Compound; Symmetry; System; Functional; Remark; Result
Ta₂Al; -; (101) slab, thickness: approx. 10 Å; HSE06; -; D(E) averaged from about 0.2 eV below to about 0.2 eV above EF 0.619 states/eV per atom
tetragonal In₄SbTe₃; I4/mmm, No. 139; -; r2SCAN+SOC; -; D(E) averaged from about 0.2 eV below to about 0.2 eV above EF 0.341 states/eV per atom
trigonal YSc₂S₃; P3̄m1, No. 164; -; LDA; -; D(E) averaged from about 0.2 eV below to about 0.2 eV above EF 0.484 states/eV per atom
monoclinic Sr₂ZnGeN; P2₁/m, No. 11; -; r2SCAN+D3(BJ)-ATM; -; D(E) averaged from about 0.2 eV below to about 0.2 eV above EF 0.519 states/eV per atom
hexagonal Sc₂SnN (112̄0) surface; P6₃/mmc, No. 194; film thickness 4.9 Å; LDA; -; D(E) averaged from about 0.2 eV below to about 0.2 eV above EF 1.041 states/eV per atom
tetragonal HfRuPdGa (100) surface; I4̄m2, No. 119; film thickness 6.3 Å; optB88-vdW; -; D(E) averaged from about 0.2 eV below to about 0.2 eV above EF 0.757 states/eV per atom
monoclinic Pt₅PdCu₆ (001) surface; P2/m, No. 10; film thickness 13.0 Å; HSE06; -; D(E) averaged from about 0.2 eV below to about 0.2 eV above EF 0.392 states/eV per atom
tetragonal VRh₄Pt₄ (110) surface; I4/mmm, No. 139; film thickness 11.5 Å; HISS; -; D(E) averaged from about 0.2 eV below to about 0.2 eV above EF 0.580 states/eV per atom
monoclinic Ca₃Zn₂Si₄ (010) surface; C2/m, No. 12; film thickness 6.1 Å; HSE06; doubtful: the cell's symmetry or starting geometry may have kept it from a lower structure; D(E) averaged from about 0.2 eV below to about 0.2 eV above EF 0.283 states/eV per atom
orthorhombic VCr (010) surface; Cmmm, No. 65; film thickness 8.3 Å; LDA; -; D(E) averaged from about 0.2 eV below to about 0.2 eV above EF 0.991 states/eV per atom
orthorhombic MnAl₂ (010) surface; Fddd, No. 70; film thickness 9.8 Å; LDA; -; "D(E) averaged from about 0.2 eV below to about 0.2 eV above EF 0.670 states/eV per atom; spin polarization near the Fermi level -49.28 %; maximum spin magnetic moment on a single atom 2.286 Bohr magnetons"
tetragonal TiVMoCo (110) surface; P4mm, No. 99; film thickness 8.5 Å; LDA; -; D(E) averaged from about 0.2 eV below to about 0.2 eV above EF 1.158 states/eV per atom
hexagonal La₃Rh₂In₃ (101̄0) surface; P6̄2m, No. 189; film thickness 13.2 Å; HSE06; -; D(E) averaged from about 0.2 eV below to about 0.2 eV above EF 0.511 states/eV per atom
trigonal W₂Al (112̄0) surface; P3̄m1, No. 164; film thickness 13.3 Å; MS-PBEl; -; D(E) averaged from about 0.2 eV below to about 0.2 eV above EF 0.634 states/eV per atom
hexagonal SrNiCuSi; P6̄m2, No. 187; -; r2SCAN; -; D(E) averaged from about 0.2 eV below to about 0.2 eV above EF 0.436 states/eV per atom
FePt₄Pd; -; (101) slab, ~11 Å thick, outermost Pt replaced by Co; r2SCAN; -; "D(E) averaged from about 0.2 eV below to about 0.2 eV above EF 0.771 states/eV per atom; spin polarization near the Fermi level -41.69 %; maximum spin magnetic moment on a single atom 3.338 Bohr magnetons"
rhombohedral ScCu₄P₂; R3̄m, No. 166; -; PBEsol; -; "D(E) averaged from about 0.2 eV below to about 0.2 eV above EF 0.190 states/eV per atom; Voigt–Reuss–Hill shear modulus 49.31 GPa; E_VRH 132.4 GPa; elastic tensor component C11 255.8 GPa; elastic tensor component C12 132.2 GPa; elastic tensor component C13 74.76 GPa"
hexagonal Ru₃Ir; P6̄m2, No. 187; -; r2SCAN; -; "D(E) averaged from about 0.2 eV below to about 0.2 eV above EF 0.735 states/eV per atom; avg. Fermi velocity vF 6.308 10⁵ m/s"
Co4Zn; I4/m; (101) surface, 8.9 Å film; PBEsol; -; "D(E) averaged from about 0.2 eV below to about 0.2 eV above EF 1.154 states/eV per atom; spin polarization near the Fermi level -66.61 %; maximum spin magnetic moment on a single atom 1.748 Bohr magnetons"
tetragonal Nb₄VMn₅ (110) surface; P4/mmm, No. 123; film thickness 8.5 Å; vdW-DF2; doubtful; "D(E) averaged from about 0.2 eV below to about 0.2 eV above EF 0.940 states/eV per atom; spin polarization near the Fermi level -21.75 %; maximum spin magnetic moment on a single atom 1.693 Bohr magnetons"
hexagonal MgYRh (101̄0) surface; P6̄2m, No. 189; film thickness 6.3 Å; TASK; -; D(E) averaged from about 0.2 eV below to about 0.2 eV above EF 0.307 states/eV per atom
trigonal Fe₂Co₂PtNi (101̄0) surface; P3̄m1, No. 164; film thickness 14.0 Å; r2SCAN; -; "D(E) averaged from about 0.2 eV below to about 0.2 eV above EF 0.488 states/eV per atom; spin polarization near the Fermi level -46.37 %; maximum spin magnetic moment on a single atom 3.293 Bohr magnetons"
monoclinic Ta₆Nb (100) surface; C2/m, No. 12; film thickness 10.3 Å; HSE06; -; D(E) averaged from about 0.2 eV below to about 0.2 eV above EF 0.978 states/eV per atom
monoclinic Zr₂Ti₂N₃ (001) surface; C2/m, No. 12; film thickness 15.3 Å; r2SCAN; -; D(E) averaged from about 0.2 eV below to about 0.2 eV above EF 0.541 states/eV per atom